Computed values

HSE06 gives Na substituting for Pt in PtTe2 in P-3m1 (1 in 9) a substitution energy of 1.71 eV.
PBEsol gives a Bi dopant on a Mg site in MgLaNO in Pca2$_{1}$ (1 of 8 replaced) a substitution energy of 4.85 eV.
PET-OMat-S (machine-learned potential) gives a Pt dopant on a Pd site (site 4 of 4) in Nb$_{2}$Pd$_{9}$In in P4/mmm (1 of 18 replaced) a substitution energy of -0.24 eV.
MS-PBEl gives a Sn dopant on an Al site in NiAs-type aluminium phosphide in P6$_{3}$/mmc (1 of 36 replaced) (remark: doubtful: it includes the strain energy of another functional's geometry) a substitution energy of 1.67 eV.
OFR2 predicts that an Au dopant on a Hf site (6-fold site) in Hf$_{3}$Ge$_{2}$ in P4/mbm (1 of 18 replaced) (remark: doubtful: it includes the strain energy of another functional's geometry) has a substitution energy of 2.48 eV.
SevenNet-0 (machine-learned potential) gives a Pd dopant on a Cu site in MgCu$_{2}$GeTe$_{4}$ in I$\bar{4}$2m (1 of 8 replaced) a substitution energy of -0.34 eV.
HSE06 predicts that an I dopant on a Te site in Pb$_{4}$S$_{2}$SeTe in P$\bar{1}$ (1 of 4 replaced) (remark: doubtful: it includes the strain energy of another functional's geometry) has a substitution energy of 0.30 eV.
r2SCAN gives a Ca dopant on a Mg site (site 1 of 2) in MgBiO$_{3}$ in R3 (1 of 8 replaced) a substitution energy of -1.11 eV.
GAM gives a Cd dopant on a Ga site (site 2 of 5) in Ga$_{5}$AlAsSb$_{5}$ in P3m1 (1 of 15 replaced) a substitution energy of 0.84 eV.
HSE06 gives a Fe dopant on a Ru site in KRuO$_{3}$ in R$\bar{3}$m (1 of 8 replaced) (remark: doubtful: the cells may be in different spin or electronic states, so their differences needn't come from the stated change) a substitution energy of -1.19 eV.
PET-OMat-S (machine-learned potential) predicts that a Pb dopant on a Sb site (site 1 of 2) in Zr$_{2}$TiNi$_{4}$Sb$_{4}$ in I$\bar{4}$2m (1 of 12 replaced) has a substitution energy of 1.24 eV.
PBEsol predicts that F substituting for O (site 3 of 3) in NaPb2O6I in P21/c (1 in 24) has a substitution energy of -0.66 eV.
vdW-DF gives a Bi dopant on a Pd site (site 3 of 3) in tetragonal palladium(II) sulfide (1 of 16 replaced) (remark: doubtful: it includes the strain energy of another functional's geometry) a substitution energy of 0.47 eV.
PET-OMat-S (machine-learned potential) gives a Mg dopant on a Pb site in Sc$_{3}$BPb in R$\bar{3}$m (1 of 7 replaced) a substitution energy of 2.22 eV.
r2SCAN predicts that an Y dopant on a vanadium site in D022 vanadium trialuminide (1 of 9 replaced) has a substitution energy of 1.42 eV.
r2SCAN predicts that Y substituting for Zr (site 3 of 3) in Zr5Ru in P4/mmm (1 in 20) has a substitution energy of 0.56 eV.